According to DFT-r2SCAN, an O atom (bonded to 3 In and 1 Ga; 2.69 Å from the defect) at interstitial H (charge -1; as H on metal; nearest metals Zn at 1.6 Å, Ga at 2.0 Å, Zn at 3.0 Å, Zn at 3.1 Å and In at 3.2 Å) in low-density amorphous InGaZnO4 (5.53 g/cm³) (remark: such values missed their lab check; a learned potential made the glass; usually not the lowest form at this charge) has a quadrupole coupling C_Q of ¹⁷O of -2.99 MHz and a field-gradient asymmetry η of 0.18.